DFT results

We ran HSE06+D3 on P1 S1 in No. 15 (at 1 GPa) and found that its lowest optical phonon at the zone centre (negative if imaginary) is 12.99 cm⁻¹.
When Ta2Au3 in Fmmm is calculated with PBEsol, the density of states within about 0.4 eV of the Fermi level is 0.654 states/eV per atom and the highest zone-centre vibration of the computed cell is 170.8 cm⁻¹.
When C1 Ga1 Ta2 in No. 166 is calculated with r2SCAN, the density of states within about 0.2 eV of the Fermi level is 0.453 states/eV per atom, the mean Fermi velocity is 5.187 10⁵ m/s, the Drude plasma energy (mean over directions) is 5.342 eV, the Drude plasma energy (in the basal plane) is 5.437 eV, the Drude plasma energy (along c) is 5.147 eV and the resistivity times mean free path, ρλ (mean over directions) is 11.01 10⁻¹⁶ Ω m².
When Ag1 Ga1 Pt2 in No. 123 is calculated with HISS+SOC, the calculated band gap is 0.0 eV.
When CaAg4P2 in Cmmm (at 5 GPa) is calculated with r2SCAN (remark: without LO-TO splitting), the highest zone-center phonon frequency is 440 cm-1.
We ran LDA on Bi2 O5 Zr1 in No. 36 and found that its formation energy is -2.1 eV/atom.
We ran r2SCAN on Cd2 O8 Zr3 in No. 12 (-2.4% uniaxial strain along [001]) and found that its lattice constant a is 10.81 Å, its lattice constant b is 6.493 Å, its lattice constant c is 5.406 Å, its density is 5.703 g/cm³, its mean distance to the nearest neighbour is 2.095 Å and its shortest distance from O to its first shell of neighbours is 2.051 Å.
When SnPt3S8 in P-3m1 is calculated with r2SCAN+rVV10, the calculated band gap is 0.7 eV.
We ran PBEsol on Al2 In1 N1 Sb2 in No. 8 (remark: without LO-TO splitting) and found that its highest zone-center phonon frequency is 781 cm-1.
We ran LDA on Bi2 Pb1 S4 in No. 166 and found that its calculated smallest direct gap is 0.393 eV.
We ran PET-OMAD-S (machine-learned potential) on Ca2 Ga4 Sr1 in No. 71 (+2.4% biaxial strain in the (001) plane) and found that its volume is 26 Å³/atom.
When hexagonal InGaO3 in No. 194 (+0.8% biaxial strain in the (11-20) plane) is calculated with r2SCAN (remark: without LO-TO splitting), the highest zone-center phonon frequency is 661 cm-1.
When BiSAt in P21/m (+4.5% uniaxial strain along [100], other dimensions held) is calculated with HSE06+D3(BJ), the lowest optical phonon at the zone centre (negative if imaginary) is 39.25 cm⁻¹.
When Au1 Cs1 Se2 Zn1 in No. 67 (+3.38% shear strain between [001] and [100]) is calculated with r2SCAN+D4, the mean electronic relative permittivity is 5.325 and the long-wavelength refractive index (mean over directions) is 2.308.
We ran PBEsol on CsRbOsO2F4 in Cm (-1.5% biaxial strain in the (001) plane) and found that its energy relative to the unstrained cell is 1.274 meV/atom and its mean in-plane stress, positive in tension is -0.781 GPa.
When Ag2 Lu2 O5 Se2 Sr3 in No. 139 is calculated with SevenNet-l3i5 (machine-learned potential), the volume is 19 Å³/atom.
When S1 Se1 Te2 Zn4 in No. 8 is calculated with HSE06, the calculated band gap is 1.3 eV.
We ran r2SCAN+rVV10 on Mn6 N1 in No. 162 (-1.6% biaxial strain in the (0001) plane) and found that its volume is 10 Å³/atom.
When TaNiCu4 in F-43m is calculated with TM, the calculated band gap is 0.0 eV.
When Ge6 Mo1 Si5 in No. 156 is calculated with GFN1-xTB (tight binding), the lowest optical phonon at the zone centre (negative if imaginary) is 28.42 cm⁻¹.
When Ca1 P1 S1 Y1 in No. 160 is calculated with PBEsol, the bulk modulus is 71 GPa.
When Br6 Li1 Rb1 Te1 in No. 149 is calculated with PET-MAD-S 1.6 (machine-learned potential) (remark: without LO-TO splitting), the highest zone-center phonon frequency is 256 cm-1.
When Hg1 S1 Te3 Zn3 in No. 156 (+1.6% biaxial strain in the (10-10) plane) is calculated with Stillinger-Weber (force field), the volume is 28 Å³/atom.
When Mg1 Pt2 Ti2 in No. 71 (on the lattice of MgSc2Pt2) is calculated with r2SCAN, the density of states within about 0.2 eV of the Fermi level is 0.732 states/eV per atom, the spin polarisation near the Fermi level is -9.16 %, the largest spin moment on one atom is 0.838 μB, the Drude plasma energy (mean over directions) is 3.966 eV and the resistivity times mean free path, ρλ (mean over directions) is 13.10 10⁻¹⁶ Ω m².